HSE06 run on Ca2Sb2S5 (space group P21/c), (10-1) surface, ending in Ca over S, from the bulk band edges finished: ionization potential (IP) = 4.62 eV
HSE06 run on LaAlO3 (lanthanum aluminate) (space group Imma), (110) slab, terminated by half a plane of LaO3, with Al beneath, from the bulk band edges finished: ionization potential (IP) = 6.87 eV
r2SCAN+rVV10 run on NpCl4 (space group I41/amd), (100) surface, ending in Cl over NpCl2, from the bulk band edges finished: ionization potential (IP) = 7.71 eV
HSE06 run on NiSeO4 (space group Cmcm), (001) surface, ending in half a plane of Ni over O, from the bulk band edges finished: ionization potential (IP) = 7.76 eV
HSE06 run on Pd2Se3 (010) (space group Cmcm), terminated by 2 Se, with Se beneath, from the bulk band edges finished: ionization potential (IP) = 5.45 eV
r2SCAN+rVV10 run on In4As3P (space group Pmm2), (100) surface, ending in In2AsP over In2As2, from the bulk band edges finished: ionization potential (IP) = 5.14 eV
r2SCAN run on K2MoO4 (potassium molybdate) (space group C2/m), (001) slab, terminated by 2 O, with KMo beneath, from the bulk band edges finished: ionization potential (IP) = 7.28 eV
HSE06 run on BaBiIO2 (010) (space group Cmcm), terminated by half a plane of I, with Ba and Bi beneath, from the bulk band edges finished: ionization potential (IP) = 7.11 eV
r2SCAN run on O12ReTm6 (14-50) (space group R-3), terminated by Tm2O2 (out of Tm6ReO8), with 2 O, Tm4ReO6 (out of Tm6ReO8) and 2 O beneath, from the bulk band edges (remark: 4f levels left out) finished: ionization potential (IP) = 2.30 eV
r2SCAN+rVV10 run on AgCd2AlTe4 (space group I-42m), (101) surface, ending in half a plane of Ag over Te, from the bulk band edges finished: ionization potential (IP) = 5.42 eV
r2SCAN+U run on huntite-type samarium ferroborate (11-23), terminated by half a plane of O, with half a plane of Fe, B, 2 O, half a plane of O, O, half a plane of B, Fe, 2 O, 2 O, B (out of BO) and 2 Fe beneath, from the bulk band edges (remark: 4f levels left out) finished: ionization potential (IP) = 7.13 eV
HSE06 run on BiInS (100) (space group C2/m), S-terminated, with Bi beneath, from the bulk band edges finished: ionization potential (IP) = 4.95 eV